| Formula | System | Theory | Remark | Result |
|---|---|---|---|---|
| gas-phase reaction GaH2F → GaHF + H | - | PBE0-D3(BJ) | not checked against measurements | BDE_298 315.5 kJ/mol; ΔS of reaction at T = 298 K and p = 1 bar 121 J/(mol K) |
| P-doped amorphous SiO2 (PSG) with eight Si atoms for every P atom (simulation cell Si32P4O74) | one Cl2 molecule, at the limiting aperture of a single model cell, centered 1.71 Å from the closest atom of the undeformed glass, with a nearest contact of 2.73 Å from diffusant Cl to network O | r2SCAN+rVV10 | not checked against measurements; the glass is a bond-switching model; the gas only turns or shifts at the saddle | permeation barrier (highest point on the lowest-barrier path through the glass, relative to the free gas) 1.67 eV; bottleneck energy of the easiest diffusion path through the glass, relative to the most stable site 2.31 eV; zero-point contribution to the permeation barrier 0.04 eV |